Calculations on monoclinic manganese oxide Mn7O12 (C2/m) with r²SCAN+U yield a calculated minimum direct energy gap of 0.81 eV. With r²SCAN+rVV10, we obtain for kusachiite (Bi2CuO4) a largest atomic magnetic moment of 0.62 Bohr magnetons, a spontaneous magnetization of 0.00 T and a magnetic energy difference ΔE = E_other − EFM (lowest-energy other order) of -12 meV per magnetic atom. When it is measured, the ordered moment is 0.63 μB (for Cu, very low temperature).